Compound & Theory & Result \\
\hline
CH3C(CH3)OH adsorbate on Rh(111) & rev-vdW-DF2 & minimum bond length from adsorbed-species carbon to surface rhodium 2.10 Å; minimum bond length from adsorbed-species oxygen to surface rhodium 2.23 Å; internal C-C bond length of the adsorbate 1.52 Å; intramolecular C–O bond length of the adsorbed species 1.48 Å \\
CH3NC on the mixed aluminum/rhodium-terminated RhAl (110) surface & rev-vdW-DF2 & minimum bond length from adsorbed-species carbon to surface rhodium 1.92 Å; longest C-N bond length in the adsorbate 1.41 Å; intramolecular C–H bond length of the adsorbed species 1.10 Å \\